According to r2SCAN+rVV10, YCa2KO4 [Cmmm, #65] has a net spin moment of 0.00 μB per atom.